{"compound": "orthorhombic Al3Cu2Zr2", "space_group": "Cmcm", "method": "r2SCAN", "average Bader volume per Zr atom [Å³]": 16.3, "average Bader volume per Cu atom [Å³]": 19.1, "average Bader volume per Al atom [Å³]": 15.6}
{"compound": "InN", "space_group": "F-43m", "method": "r2SCAN", "average Bader volume per In atom [Å³]": 15.6, "average Bader volume per N atom [Å³]": 15.6}
{"compound": "orthorhombic RhNi2Y6", "space_group": "Immm", "method": "r2SCAN", "average Bader volume per Y atom [Å³]": 20.7, "average Bader volume per Ni atom [Å³]": 25.7, "average Bader volume per Rh atom [Å³]": 38.6}
{"compound": "orthorhombic SbCl3F6", "space_group": "Cmce", "method": "r²SCAN+rVV10", "average Bader volume per Sb atom [Å³]": 8.2, "average Bader volume per Cl atom [Å³]": 22.6, "average Bader volume per F atom [Å³]": 15.7}
{"compound": "LiZn2ReN4", "space_group": "Pmn21", "method": "r2SCAN", "average Bader volume per Li atom [Å³]": 3.3, "average Bader volume per Zn atom [Å³]": 10.7, "average Bader volume per Re atom [Å³]": 12.1, "average Bader volume per N atom [Å³]": 14.9}
{"compound": "monoclinic SnAl2Ag2S6", "space_group": "C2/m", "method": "r2SCAN", "average Bader volume per Ag atom [Å³]": 27.9, "average Bader volume per Al atom [Å³]": 4.7, "average Bader volume per Sn atom [Å³]": 14.1, "average Bader volume per S atom [Å³]": 27.2}
{"compound": "tetragonal Ga12PdY2", "space_group": "P4/nbm", "method": "r2SCAN", "average Bader volume per Y atom [Å³]": 17.0, "average Bader volume per Pd atom [Å³]": 19.4, "average Bader volume per Ga atom [Å³]": 18.7}
{"compound": "Ag2CuHgF6", "space_group": "P21/c", "method": "r²SCAN+U", "average Bader volume per Ag atom [Å³]": 18.6, "average Bader volume per Cu atom [Å³]": 8.8, "average Bader volume per Hg atom [Å³]": 17.9, "average Bader volume per F atom [Å³]": 12.7}
{"compound": "triclinic MnLaN2", "space_group": "P1", "method": "r2SCAN", "average Bader volume per La atom [Å³]": 20.0, "average Bader volume per Mn atom [Å³]": 10.7, "average Bader volume per N atom [Å³]": 14.4}
{"compound": "monoclinic RhHg2AgF8", "space_group": "P2/m", "method": "r²SCAN+rVV10", "average Bader volume per Ag atom [Å³]": 18.5, "average Bader volume per Hg atom [Å³]": 17.7, "average Bader volume per Rh atom [Å³]": 11.7, "average Bader volume per F atom [Å³]": 12.1}
{"compound": "trigonal MoW4V", "space_group": "P-3m1", "method": "r2SCAN", "average Bader volume per V atom [Å³]": 10.2, "average Bader volume per W atom [Å³]": 16.8, "average Bader volume per Mo atom [Å³]": 15.3}
{"compound": "SnZr2C MAX phase", "method": "r2SCAN", "average Bader volume per Zr atom [Å³]": 14.2, "average Bader volume per Sn atom [Å³]": 28.9, "average Bader volume per C atom [Å³]": 15.0}
{"compound": "orthorhombic VPbO3Cl", "space_group": "Pnma", "method": "r²SCAN+rVV10", "average Bader volume per Pb atom [Å³]": 21.0, "average Bader volume per V atom [Å³]": 6.9, "average Bader volume per O atom [Å³]": 13.6, "average Bader volume per Cl atom [Å³]": 24.5}
{"compound": "tetragonal AuFr2Br7", "space_group": "I4/mmm", "method": "r²SCAN+rVV10", "average Bader volume per Fr atom [Å³]": 46.1, "average Bader volume per Au atom [Å³]": 19.4, "average Bader volume per Br atom [Å³]": 35.9}
{"compound": "orthorhombic Ni4Y3Ge4", "space_group": "Immm", "method": "r2SCAN", "average Bader volume per Y atom [Å³]": 15.3, "average Bader volume per Ni atom [Å³]": 16.0, "average Bader volume per Ge atom [Å³]": 20.3}
{"compound": "monoclinic MnBi2F8", "space_group": "C2/m", "method": "r²SCAN+U", "average Bader volume per Bi atom [Å³]": 15.3, "average Bader volume per Mn atom [Å³]": 10.2, "average Bader volume per F atom [Å³]": 11.8}
{"compound": "orthorhombic Pt2CrSi3", "space_group": "Pmc21", "method": "r2SCAN", "average Bader volume per Cr atom [Å³]": 10.3, "average Bader volume per Pt atom [Å³]": 19.4, "average Bader volume per Si atom [Å³]": 11.4}
{"compound": "orthorhombic PdNi2B", "space_group": "Cmcm", "method": "r2SCAN", "average Bader volume per Ni atom [Å³]": 9.9, "average Bader volume per Pd atom [Å³]": 14.3, "average Bader volume per B atom [Å³]": 7.0}
{"compound": "orthorhombic RbHPo", "space_group": "Amm2", "method": "r²SCAN+rVV10", "average Bader volume per Rb atom [Å³]": 31.1, "average Bader volume per H atom [Å³]": 8.7, "average Bader volume per Po atom [Å³]": 56.1}
{"compound": "rhombohedral Cu6Pd12Se", "space_group": "R-3", "method": "r2SCAN", "average Bader volume per Pd atom [Å³]": 15.2, "average Bader volume per Cu atom [Å³]": 11.4, "average Bader volume per Se atom [Å³]": 16.0}
{"compound": "orthorhombic Cu3PtLa2", "space_group": "Pmm2", "method": "r2SCAN", "average Bader volume per La atom [Å³]": 22.0, "average Bader volume per Pt atom [Å³]": 26.2, "average Bader volume per Cu atom [Å³]": 18.9}
{"compound": "hexagonal SnAgTi", "space_group": "P63/mmc", "method": "r2SCAN", "average Bader volume per Ti atom [Å³]": 13.3, "average Bader volume per Ag atom [Å³]": 20.2, "average Bader volume per Sn atom [Å³]": 23.6}
{"compound": "orthorhombic ScSI", "space_group": "Pmmn", "method": "r²SCAN+rVV10", "average Bader volume per Sc atom [Å³]": 10.4, "average Bader volume per S atom [Å³]": 29.3, "average Bader volume per I atom [Å³]": 48.7}
{"compound": "monoclinic Sn6NiCo", "space_group": "C2/m", "method": "r2SCAN", "average Bader volume per Co atom [Å³]": 14.5, "average Bader volume per Ni atom [Å³]": 14.7, "average Bader volume per Sn atom [Å³]": 24.5}
{"compound": "tetragonal AuRhCaSi2", "space_group": "I-4m2", "method": "r2SCAN", "average Bader volume per Ca atom [Å³]": 13.1, "average Bader volume per Rh atom [Å³]": 20.2, "average Bader volume per Au atom [Å³]": 22.8, "average Bader volume per Si atom [Å³]": 15.9}
{"compound": "Ca3Sn2S7", "space_group": "Pbam", "method": "r2SCAN", "average Bader volume per Ca atom [Å³]": 14.0, "average Bader volume per Sn atom [Å³]": 16.3, "average Bader volume per S atom [Å³]": 28.3}
{"compound": "Sr2ZnGa4Ge3", "space_group": "P-4m2", "method": "r2SCAN", "average Bader volume per Sr atom [Å³]": 19.6, "average Bader volume per Zn atom [Å³]": 19.8, "average Bader volume per Ga atom [Å³]": 20.2, "average Bader volume per Ge atom [Å³]": 24.7}
{"compound": "orthorhombic Ni8Ge2Si", "space_group": "Immm", "method": "r2SCAN", "average Bader volume per Ni atom [Å³]": 11.0, "average Bader volume per Ge atom [Å³]": 12.7, "average Bader volume per Si atom [Å³]": 11.1}
{"compound": "orthorhombic Al3NiSc", "space_group": "Pnma", "method": "r2SCAN", "average Bader volume per Sc atom [Å³]": 12.7, "average Bader volume per Ni atom [Å³]": 28.9, "average Bader volume per Al atom [Å³]": 13.0}
{"compound": "trigonal LiCsSbCl6", "space_group": "P312", "method": "r²SCAN+rVV10", "average Bader volume per Cs atom [Å³]": 38.7, "average Bader volume per Li atom [Å³]": 3.6, "average Bader volume per Sb atom [Å³]": 15.3, "average Bader volume per Cl atom [Å³]": 33.1}
{"compound": "rhombohedral ZrNp3Tl3S8", "space_group": "R-3m", "method": "r²SCAN+rVV10", "average Bader volume per Tl atom [Å³]": 30.8, "average Bader volume per Np atom [Å³]": 20.9, "average Bader volume per Zr atom [Å³]": 12.9, "average Bader volume per S atom [Å³]": 29.6}
{"compound": "orthorhombic Pt4Ca3Ge4", "space_group": "Immm", "method": "r2SCAN", "average Bader volume per Ca atom [Å³]": 12.7, "average Bader volume per Pt atom [Å³]": 23.3, "average Bader volume per Ge atom [Å³]": 18.8}